Computed values

Compound; Symmetry; Functional; Result
IrSb2; P-1, triclinic; r²SCAN+D4; "ρ × λ (worst-case axis) 97.3 10⁻¹⁶ Ω m²; ωp,max/ωp,mid 1.21"
Y2RuGe2; C2/m; a sum over the Fermi surface (r²SCAN on LDA's structure, without spin-orbit coupling); "ρ × λ (worst-case axis) 41.5 10⁻¹⁶ Ω m²; transport spin polarization (negative if minority spins dominate) 0.00 %"